{"formula": "orthorhombic tin oxide (Sn₁₆O₃₁)", "sg": "Fmm2", "case": "gap: G0W0, wavelength: 589, thickness: 500", "xc": "r2SCAN with independent particles and G0W0's gap", "polarization anisotropy of the absorption onset [eV]": 0.02, "abs. coeff. (589 nm) [per μm]": 0.00, "maximum theoretical power conversion efficiency (PCE) of a solar absorber layer 500 nm thick [%]": 8.3, "independent-particle electronic dielectric constant": 4.38}
{"formula": "tetragonal nickel tantalum oxide (NiTa₂O₆)", "sg": "P4₂/mnm", "xc": "r2SCAN+U, with HSE06's ε∞", "highest Γ-point phonon frequency including LO–TO splitting [1/cm]": 886, "maximum principal refractive index n_max": 2.26}
{"formula": "monoclinic Ge1 In1 Te2(0 0 1) slab", "sg": "P2₁/c", "xc": "r2SCAN+rVV10", "remark": "perhaps lowered by a distortion", "surface energy σ [J m⁻²]": 0.21}
{"formula": "ScHf2N3", "sg": "P-3m1", "xc": "r2SCAN", "ρ_calc [g/cm³]": 10.68, "decomposition energy ΔEd (compound minus competing phases) [meV/atom]": 11, "cohesive energy per atom [eV per atom]": 7.22, "density of states at the Fermi level [per eV per atom]": 0.24}
{"formula": "Cs4PrDy2BiS8", "sg": "C2/m", "xc": "r2SCAN", "remark": "4f moments left out", "magnetic moment [Bohr magnetons per atom]": 0.00}
{"formula": "monoclinic tantalum selenide (Ta₂Se)", "sg": "C2/m", "xc": "r2SCAN", "ΔHf [eV per atom]": -0.48}
{"formula": "tetragonal strontium lanthanum carbide (SrLaC₄)", "sg": "I4₁/amd", "xc": "r2SCAN", "lowest principal plasma energy [eV]": 2.96, "ωp,mid/ωp,max (principal values)": 1, "solar absorptivity of a planar surface [%]": 49, "daylight transmittance at a film thickness of 10 nm [%]": 94, "plasmonic FOM (−Re ε/Im ε) at 633 nm": 1.13, "R at 633 nm [%]": 32}
{"formula": "ZrSeS", "sg": "P3m1", "xc": "G0W0 from r2SCAN, with spin-orbit coupling where it matters, at 300 K", "conduction-band density of states mass from G₀W₀ [m_e]": 2.09}